Simulation summary

compound  system  theory  closest Cu-Ir approach [Å]  Q_Bader of solute Cu [e]  solute-induced expansion normal to the boundary (relative to the clean boundary) [Å]
copper at the Σ5 [001](310) symmetrical tilt grain boundary in fcc iridium  occupying Ir lattice sites, 1.07 solutes per nm²  DFT (r2SCAN)  2.74  0.40  -0.01